First-principles data

* Al6AgAuLa2 (Cmm2, No. 35), In_Al (next to 1 Ag and 4 Al), substituted fraction x = 1/18: DFT (PBEsol) energy of substitution 0.21 eV
* AlGa5P6 (C222, No. 21), C_P (next to 4 Ga), substituted fraction x = 1/12: PET-OMAD-S (machine-learned potential) energy of substitution 2.62 eV
* InAuSb2 (R3m), Sn substituting for In, 1 in 7: DFT-LDA (remark: doubtful: it includes the strain energy of another functional's geometry) energy of substitution -0.32 eV
* AlNaSi (P4/nmm, No. 129), Ge_Si, substituted fraction x = 1/8: DFT (PBEsol) energy of substitution -0.29 eV